Crystal; Symmetry; Theory; Formation energy per atom [eV atom⁻¹]; measured
RbBO₂; No. 167; DFT-HSE06; -2.34; formation enthalpy -232 kcal/mol, or -2.515 eV/atom (298 K)
Li2BeF4; R-3; DFT-PBEsol; -3.10; formation enthalpy -2274 kJ/mol (298 K)
B3 AlP; -; optB88-vdW; -0.76; formation enthalpy -166.5 kJ/mol (single crystal, 298 K)
AlB2-type TbB₂; -; BLYP; -0.47; -